compound  space group  functional  result
CuKSn2  Cmcm  r2SCAN  calculated band gap Eg 0.0 eV
Ag2Ga2Se3S  C2  HSE06  calculated lowest direct bandgap 1.65 eV
AlBCr  Cmcm  r2SCAN, from the optical spectrum  Drude plasma energy ħω_p 1.99 eV
C2LaLiN4  P2_1/m  AMSET (on r2SCAN's bands)  μe in the photodiode 2.4 cm² V⁻¹ s⁻¹; hole mobility in the photodiode 9.7 cm² V⁻¹ s⁻¹